Computed values

Q: What does DFT (PBEsol) give for Zr substituting for Pd in PdTe2 (space group P-3m1) (1 in 9)?
A: The substitutional energy is -0.31 eV.

Task: estimate the HISS result for CdHg2Zn2Te5 (space group I-4m2).
Answer: calculated band gap 1.25 eV

Q: What does r2SCAN+rVV10 give for the (101) Pt4Cu surface (space group I4/m) (film 9.8 angstroms in thickness)?
A: The vacuum work function is 5.22 eV.

Task: estimate the DFT (PBEsol) result for a phosphorus atom occupying a nitrogen lattice site (P_N) in V3Ga2N (space group P4_132) (1 of 4 replaced).
Answer: substitutional energy 1.63 eV

Task: estimate the DFT (r2SCAN) result for a neutral Al-on-P antisite (site 3 of 8) in GaAl7P8 (space group P3m1) (48-atom cell, from the pure elements).
Answer: energy of formation 4.74 eV

Task: estimate the hybrid DFT (HSE06) result for the (010) surface of Y4N2S2Se (space group C2/m) (3.8 Å film).
Answer: surface energy per unit area 0.84 J/m^2

Task: estimate the hybrid DFT (HSE06) result for the (110) zincblende ZnPo surface (film 6.7 angstroms in thickness).
Answer: valence band maximum below the vacuum level 5.22 eV

Q: What does PBEsol+DMFT give for a potassium atom occupying a barium lattice site (K_Ba) (site 2 of 2) in Ba3ZrFe2O9 (space group P-3m1) (1 of 9 replaced) (remark: doubtful: the cells may differ in a second way, such as a distortion that only some of them made, so their differences needn't come from the stated change)?
A: The long-time d-shell moment in the paramagnet (maximum over sites) is 4.550 Bohr magnetons and the largest instantaneous d-electron local moment is 4.597 Bohr magnetons.

Q: What does optB88-vdW give for the (010) Ba2Zn2Al surface (space group C2/m) (film 9.9 angstroms in thickness)?
A: The average DOS within approximately ±0.2 eV of the Fermi level is 0.698 states/eV per atom.

Task: estimate the hybrid DFT (HSE06) result for neutral copper on the lanthanum site (Cu_La) in La2PdCu3Ge4 (space group P-4m2) (30-atom cell, chemical potentials of the pure elements) (remark: doubtful: it includes the strain energy of another functional's geometry).
Answer: energy of formation 4.81 eV

Task: estimate the DFT (r2SCAN) result for ScNaNb2O7 (space group C2).
Answer: mean atomic volume 14.6 Å³ per atom

Q: What does DFT (r2SCAN) give for a cadmium atom occupying a magnesium lattice site (Cd_Mg) in CaMg4Pd2 (space group P4_2/mnm) (1 of 16 replaced)?
A: The average DOS within approximately ±0.4 eV of the Fermi level is 0.399 states/eV per atom.

Q: What does r2SCAN+rVV10 give for a copper atom occupying a nickel lattice site (Cu_Ni) in CaNiN (space group P4_2/mmc) (1 of 8 replaced) (remark: doubtful: it includes the strain energy of another functional's geometry)?
A: The substitutional energy is 0.44 eV.

Task: estimate the PET-OMat-S (machine-learned potential) result for Ti substituting for Sc (next to 1 As, 3 P and 2 S) in Sc6As2P3S (space group P-1) (1 in 18).
Answer: substitutional energy 1.28 eV

Task: estimate the DFT (PBEsol) result for the (001) CdGeO3 surface (space group C2/c) (film 5.3 angstroms in thickness).
Answer: valence band maximum below the vacuum level 6.18 eV

Task: estimate the BEEF-vdW result for a copper atom occupying a nickel lattice site (Cu_Ni) in PdNi4In (space group F-43m) (25% Cu doping).
Answer: average DOS within approximately ±0.4 eV of the Fermi level 1.079 states/eV per atom